DFT results

1. Sr2RuN2 (space group I4/mmm), compare: mixture: RPBE volume calculated with the RPBE functional 20.22 Å^3/atom, E_form (GGA-RPBE) -0.347 eV/atom
2. osmium ditelluride (space group Pa-3, #205), no spin: r2SCAN D_calc 11.07 g/cm3, cohesive energy Ec 4.35 eV/atom, Fermi-level density of states 0.02 per eV per atom
3. KPbBi (space group Imm2, #44): r2SCAN net magnetic moment μ 0.0 μB/atom
4. SrFe2O6 (space group P-31m): r2SCAN volume per atom 12 Å^3/atom
5. double perovskite Sr2HoTaO6: HSE06 E_form -3.3 eV/atom
6. InAlO3 (space group C2/m, #12): HSE06 calculated smallest direct band-gap energy Eg,dir 4.45 eV
7. SrCoGeO4 (space group Cc, #9): r2SCAN+U net magnetic moment μ 0.0 μB/atom
8. Y2Pt3Si (space group P6/mmm, #191): r2SCAN D_calc 10.94 g/cm3, cohesive energy Ec 6.21 eV/atom, Fermi-level density of states 0.585 per eV per atom
9. Cs5GdO4 (space group C2, #5): PBE largest atomic magnetic moment 6.74 Bohr magnetons, μ0M 0.27 T, FM stabilisation energy against the most favourable competing order 0.0 meV per magnetic atom
10. ZrFeB (space group P4/nmm, #129): PBE volume per atom 13 Å^3/atom
11. TcTe2Cl12 (space group R-3m, #166): r2SCAN+rVV10 E_form -0.8 eV/atom
12. Cs2AgInI6 double perovskite: HSE06 calculated energy gap 0.2 eV